Simulation summary

* Q³ α-cristobalite SiO₂(101) surface (4.9 SiOH nm⁻²), band of the O-H stretch of OH bonded to two Hf (one mode per cell) at the reacting site after the step Hf-O-H* + Hf(NMe2)4 → Hf-O-Hf(NMe2)3* + HNMe2 (earlier: HfCl4 binds at O-H and loses Cl as HCl, then H2O replaces the grafted group's Cl with OH, releasing HCl (three times)), simulation cell of 1.6 nm²: r²SCAN+rVV10 (remark: the product may have lower forms) mean bond distance of the stretching bonds 0.960 Å, Cartesian force constant of the bonded pair projected onto the bond axis 50.4 eV/Å²
* amorphous InGaZnO₄ with 6.9 OH/nm², band of the antisymmetric Si-O stretch of O bonded to Ga and Si (mixed with the Ga-O stretch of O bonded to Ga and Si; one mode per cell) at the reacting site after the step O-H* + O-SiH2(NHtBu)* → (O)2SiH2* + tBuNH2 (earlier: SiH2(NHtBu)2 binds at O-H and loses NHtBu as tBuNH2), simulation cell of 1.2 nm²: rev-vdW-DF2 (remark: one small patch, and a learned potential made the glass; the product may have lower forms) mean bond distance of the stretching bonds 1.646 Å
* amorphous Si₃N₄ with 4.3 NH₂/nm² and 4.3 NH/nm², band of the N-H stretch of weakly hydrogen-bonded NH bonded to Hf and two Si (one mode per cell) at the reacting site after the step N-H* + Hf(NMe2)4 → N-Hf(NMe2)3* + HNMe2, simulation cell of 1.2 nm²: DFT (PBEsol) (remark: one small patch, and a learned potential made the glass; the product may have lower forms) mean bond distance of the stretching bonds 1.045 Å
* OH-modified Si(111) with one Si–OH bond at every surface Si atom, band of the antisymmetric Mo-O stretch of O bonded to Mo (mixed with the bend of OH bonded to Si; one mode per cell) at the reacting site after the step O-H* + MoO2Cl2 → O-MoO2Cl* + HCl, simulation cell of 1.2 nm²: DFT (PBEsol) (remark: an idealized termination; the product may have lower forms) mean bond distance of the stretching bonds 1.715 Å
* adsorbate-free Ru(0001), band of the symmetric Ru-C stretch of CH2 bonded to C and three Ru (mixed with the skeletal bend at Ru bonded to C and 9 Ru; one mode per cell) at the reacting site after the step ZnEt2 → ZnEt* + Et*, simulation cell of 1.0 nm²: rev-vdW-DF2 (remark: the product may have lower forms) mean bond distance of the stretching bonds 2.210 Å
* hydroxylated monoclinic HfO2(-111), with 2.3 terminal OH and 2.3 bridging OH per nm², band of the O-H stretch of OH bonded to Hf (one mode per cell) at the reacting site before the step O-H* + O-MoO2Cl* → (O)2MoO2* + HCl (earlier: MoO2Cl2 binds at O-H and loses Cl as HCl), 1.3 nm² cell: r²SCAN+rVV10 (remark: other bonds also changed, which the equation doesn't show) mean bond distance of the stretching bonds 0.961 Å, Cartesian force constant of the bonded pair projected onto the bond axis 49.8 eV/Å²
* hydroxylated alpha-Al₂O₃ (0001) carrying 15.3 × 10¹⁴ bridging OH/cm², band of the Al-O stretch of O bonded to two Al and Hf (mixed with the bend of CH bonded to two C; one mode per cell) at the reacting site after the step O-H* + Hf(MeCp)2Me(OMe) → O-Hf(MeCp)2(OMe)* + CH4, simulation cell of 1.4 nm²: r²SCAN+rVV10 (remark: the product may have lower forms) mean bond distance of the stretching bonds 1.811 Å, Cartesian force constant of the bonded pair projected onto the bond axis 9.1 eV/Å², weight of the assigned motion in the band 21 %